Simulation summary

- CuRbO2 [Cmcm]: DD-r2SCANH with spin-orbit coupling excess of the least direct gap over the band gap by DD-r2SCANH 0.37 eV
- ordered Mg0.2Zn0.8Se [I-4]: DD-r2SCANH with spin-orbit coupling excess of the least direct gap over the band gap by DD-r2SCANH 0.00 eV
- MoMg3O6 [R3]: DD-r2SCANH with spin-orbit coupling excess of the least direct gap over the band gap by DD-r2SCANH 0.15 eV
- MgAg2SiSe3S [Pc]: DD-r2SCANH with spin-orbit coupling excess of the least direct gap over the band gap by DD-r2SCANH 0.14 eV
- Mg3TeSe2 [Cmc21]: DD-r2SCANH with spin-orbit coupling excess of the least direct gap over the band gap by DD-r2SCANH 0.00 eV
- ordered Mg0.25Zn0.75O [Cm]: DD-r2SCANH with spin-orbit coupling excess of the least direct gap over the band gap by DD-r2SCANH 0.00 eV
- CaTlCsO3 [C2/c]: DD-r2SCANH with spin-orbit coupling excess of the least direct gap over the band gap by DD-r2SCANH 0.00 eV
- Ba3Lu2In2O9 [R32]: DD-r2SCANH with spin-orbit coupling excess of the least direct gap over the band gap by DD-r2SCANH 0.04 eV
- InLa3Se6 [Cmc21]: DD-r2SCANH with spin-orbit coupling excess of the least direct gap over the band gap by DD-r2SCANH 0.13 eV
- BaMg2P2O8 [R-3]: DD-r2SCANH with spin-orbit coupling excess of the least direct gap over the band gap by DD-r2SCANH 0.00 eV
- Ta7Cu3O19 [P63/m]: DD-r2SCANH with spin-orbit coupling excess of the least direct gap over the band gap by DD-r2SCANH 0.16 eV
- tribarium tungstate [Fm-3m]: DD-r2SCANH with spin-orbit coupling excess of the least direct gap over the band gap by DD-r2SCANH 0.04 eV
- CdAg2SiSe3S [Cm]: DD-r2SCANH with spin-orbit coupling excess of the least direct gap over the band gap by DD-r2SCANH 0.10 eV
- spinel magnesium scandium selenide [Fd-3m]: DD-r2SCANH with spin-orbit coupling excess of the least direct gap over the band gap by DD-r2SCANH 0.00 eV
- ZnCa5O6 [C2/m]: DD-r2SCANH with spin-orbit coupling excess of the least direct gap over the band gap by DD-r2SCANH 0.00 eV
- X2-scandium oxyorthosilicate: DD-r2SCANH excess of the least direct gap over the band gap by DD-r2SCANH 0.00 eV